Calculated properties

Formula; Case; Theory; Remark; log₁₀[p_gas(25 °C)/bar]; log₁₀[p_gas(100 °C)/bar]; log₁₀[p_gas(400 °C)/bar]
an extra O atom in amorphous Ni60Nb40; mean over cells, most stable site half filled in equilibrium with ideal triplet O2 gas; DFT-r2SCAN; "not checked against measurements; a most stable site has a host atom moved to another place, and a lower one may have been missed; a learned potential made the glass"; -112.4; -88.0; -44.8
one additional F atom incorporated in an amorphous W₂N matrix; mean over cells, most stable site half filled in equilibrium with ideal F2 gas; PBEsol on rescaled r2SCAN geometries; "not checked against measurements; a cell of the glass isn't fully settled; a most stable site has a host atom moved to another place, and a lower one may have been missed; the glass itself settled at a site, which makes this unsure; a learned potential made the glass"; -87.7; -68.4; -34.3
one additional F atom incorporated in an amorphous Al₆₀Ti₄₀ matrix; mean over cells, most stable site half filled in equilibrium with ideal F2 gas; DFT-r2SCAN; "not checked against measurements; a learned potential made the glass"; -117.5; -92.1; -47.2
one additional He atom incorporated in an amorphous Ta₂N matrix; mean over cells, most stable site half filled in equilibrium with ideal He gas; RPBE on rescaled r2SCAN geometries; "not checked against measurements; a cell of the glass isn't fully settled; a most stable site has a host atom moved to another place, and a lower one may have been missed; a learned potential made the glass"; 29.7; 24.9; 16.5
an extra Br atom in amorphous WN; mean over cells, most stable site half filled in equilibrium with ideal Br2 gas; PBEsol on rescaled r2SCAN geometries; "not checked against measurements; a site's energy may be too low, if the glass itself settled; a most stable site has a host atom moved to another place, and a lower one may have been missed; the glass itself settled at a site, which makes this unsure; a learned potential made the glass"; 18.1; 16.4; 13.2
one additional O atom incorporated in an amorphous W₅₀Si₂₀N₃₀ matrix; mean over cells, most stable site half filled in equilibrium with ideal triplet O2 gas; PBEsol on rescaled r2SCAN geometries; "not checked against measurements; a learned potential made the glass"; -97.5; -75.9; -37.8